Calculated properties

## tetragonal Ag2ZnSiTe4 (I-4)
DD-r2SCANH with spin-orbit coupling results
calculated VBM–CBM gap: 1.5 eV

## CaTlBi2 (P4/mmm), interstitial H
r2SCAN meta-GGA results
binding energy of a single interstitial H atom: -0.83 eV
ΔV_rel(H_i): 6.8 Å³
change in the cell's net magnetic moment due to a single hydrogen interstitial: 0.00 Bohr magnetons

## Mg14Ag13 (Pm-3m), neutral Mg vacancy
r2SCAN meta-GGA results
change in net magnetic moment per vacancy: 0.00 Bohr magnetons

## MoOF3 (Cmcm)
HSE06+D3 results
heat of formation: -2.4 eV/atom